Simulation summary

SCAN+rVV10 run on CaC6 (calcium carbide) in P63/mmc, point defect Va_C×, 42-atom cell finished: average DOS within approximately ±0.4 eV of the Fermi level = 0.199 states/eV per atom
r2SCAN run on Hf5Ga2Sb (hafnium gallium antimonide) in Fmmm finished: average DOS within approximately ±0.4 eV of the Fermi level = 0.916 states/eV per atom
PBEsol run on MnFe2Si in Fm-3m, Li substituting for Si, 1 in 8 finished: average DOS within approximately ±0.4 eV of the Fermi level = 0.832 states/eV per atom, DOS spin polarization near EF = 80.92 %, total spin moment ms of the cell = 21 μB, maximum local spin moment = 2.348 μB
HSE06 run on La3Cu4P4O2 in I4/mmm, point defect P_Cu×, 26-atom cell finished: average DOS within approximately ±0.4 eV of the Fermi level = 0.122 states/eV per atom
r2SCAN run on HfW2TiSi4 in Pm, Sb substituting for Si (site 1 of 4), 1 in 16 finished: average DOS within approximately ±0.4 eV of the Fermi level = 0.363 states/eV per atom
HSE06 run on Zr-Nb-Al compound ZrNbAl4 in F-43m, point defect Hf_Zr, 1 in 4 finished: average DOS within approximately ±0.4 eV of the Fermi level = 0.340 states/eV per atom
HSE06 run on Sr2Cu4AsSb3 in P-4m2, point defect Sb_Cu× (site 2 of 3), 30-atom cell finished: average DOS within approximately ±0.4 eV of the Fermi level = 0.212 states/eV per atom
PBEsol run on Ti3Nb3Ir2 in R32, neutral Nb vacancy, 32-atom cell finished: average DOS within approximately ±0.4 eV of the Fermi level = 0.916 states/eV per atom
rev-vdW-DF2 run on MgWRh6 in P4/mmm, Al substituting for Mg, 1 in 4 finished: average DOS within approximately ±0.4 eV of the Fermi level = 0.818 states/eV per atom
r2SCAN+SOC run on Ca2SnBiO6 (calcium tin bismuth oxide) in R3, point defect Sn_Ca× (site 1 of 2), 30-atom cell (remark: doubtful: the average over energy may be far from the value at the Fermi level itself, and can even change the other way) finished: average DOS within approximately ±0.4 eV of the Fermi level = 0.084 states/eV per atom
HSE12s run on Ba-La-Ag compound BaLa3Ag4 in P4/mmm, point defect In_Ag, 1 in 16 finished: average DOS within approximately ±0.4 eV of the Fermi level = 0.768 states/eV per atom
PBEsol run on Mn-Ni-Sn compound MnNi14Sn in P4/mmm, point defect O_i×, 32-atom cell finished: average DOS within approximately ±0.4 eV of the Fermi level = 1.358 states/eV per atom, DOS spin polarization near EF = -35.10 %, total spin moment ms of the cell = 19.15 μB, maximum local spin moment = 3.112 μB
HSE06 run on Ca-Cu-Zn compound CaCu8Zn4 in C2/m, point defect In_Zn, 1 in 8 finished: average DOS within approximately ±0.4 eV of the Fermi level = 0.288 states/eV per atom
r2SCAN run on Ba3Sr2Ca in Pm finished: average DOS within approximately ±0.4 eV of the Fermi level = 1.578 states/eV per atom, highest zone-center phonon frequency of the computed cell = 102.1 cm⁻¹, formation energy referenced to the P-62m phases of Ba5Ca and Sr5Ca = 2.360 meV per atom
OFR2 run on Ti-Rh-Pt-Ga compound Ti2RhPtGa2 in P-6m2, point defect Ga_Ti×, 36-atom cell finished: average DOS within approximately ±0.4 eV of the Fermi level = 0.614 states/eV per atom
HSE06 run on Ag-Cu compound Ag4Cu3 in I4mm, point defect Va_Ag× (next to 8 Ag and 5 Cu), 35-atom cell finished: average DOS within approximately ±0.4 eV of the Fermi level = 0.233 states/eV per atom